Computed values

Within r²SCAN+rVV10//rev-vdW-DF2, the reaction AlH(CH3)2* → Al(CH3)2* + H* on Al-terminated θ-CuAl2(001) precovered with 6.8 CH3 per nm² (lateral cell area: 1.46 nm²) (remark: the same calculation in rev-vdW-DF2 missed its lab check on clean surfaces' barriers; the surface itself rearranges; the layer rearranges into a higher form than its reference, and a lower one may exist; the barrier may be too high, as the path starts above the reactants' lowest state) is found to have an E_TS − E_IS, with the adsorbed reactant as initial state of 0.68 eV and a reverse activation energy relative to the separately adsorbed products of 0.52 eV. SiH₄* dissociation to SiH₃* + H* over Cl-precovered (10.3 nm⁻²), Si-terminated C54-TiSi₂(111) (lateral cell area: 1.36 nm²) was studied in optB88-vdW//rev-vdW-DF2 (remark: the same calculation in rev-vdW-DF2 missed its lab check on clean surfaces' barriers; the surface itself rearranges; the layer rearranges into a lower form than its reference; the layer has a lower arrangement that the search missed; counts from the reactant's rearranged layer; the top may be too high, as its layer is in a higher form than the reactant's; may include a further rebuilding of the surface), where its E_TS − E_IS, with the adsorbed reactant as initial state equals 1.18 eV. decomposition of adsorbed AlH(CH₃)₂ to adsorbed AlH(CH₃) and adsorbed CH₃ on Al/Sc-terminated Al₃Sc(111) was studied in RPBE//rev-vdW-DF2, where its E_TS − E_IS, with the adsorbed reactant as initial state equals 0.44 eV and its apparent activation barrier, referenced to the gas-phase reactant equals -0.45 eV. cleavage of hydrogen from surface-bound CH₂CHCH, with CHCHCH and H both staying adsorbed, on tetragonal WSi₂(112) terminated by silicon was studied in RPBE//rev-vdW-DF2, where its E_TS − E_IS, with the adsorbed reactant as initial state equals 1.53 eV. N(CH₃)₂ ligand loss, Al(N(CH₃)₂)F₂* → AlF₂* + N(CH₃)₂*, on the Al/Rh-terminated (110) face of RhAl was studied in optB88-vdW//rev-vdW-DF2 (remark: the same calculation in rev-vdW-DF2 missed its lab check), where its E_TS − E_IS, with the adsorbed reactant as initial state equals 0.84 eV and its apparent activation barrier, referenced to the gas-phase reactant equals -1.67 eV. the H-transfer step from adsorbed CH₂NH₂ to the Ni(111) surface, CH₂NH₂* → CH₂NH* + H* was studied in RPBE//rev-vdW-DF2, where its E_TS − E_IS, with the adsorbed reactant as initial state equals 1.26 eV. SiO* → O* + Si* on Ru(101̄1) was studied in optB88-vdW//rev-vdW-DF2 (remark: the same calculation in rev-vdW-DF2 missed its lab check), where its E_TS − E_IS, with the adsorbed reactant as initial state equals 0.47 eV and its apparent activation barrier, referenced to the gas-phase reactant equals -2.88 eV. the reaction Al(CH3CH(CH2)CH3)F* → Al(CH3CH(CH2)CH3)* + F* on Al/Ir-terminated IrAl(110) was studied in optB88-vdW//rev-vdW-DF2 (remark: the same calculation in rev-vdW-DF2 missed its lab check), where its E_TS − E_IS, with the adsorbed reactant as initial state equals 0.85 eV.